DFT results

Formula	Case	Theory	Mean separation of the defect's carbon atom from 3 neighbouring carbon atoms [Å]	Fluorine–silicon bond distance in the defect center [Å]
4H-SiC	C-on-Si antisite defect paired with a substitutional F impurity at the C site, 4H polytype, charge 0, Cs symmetry	PBEsol at r2SCAN's lattice	1.556	1.644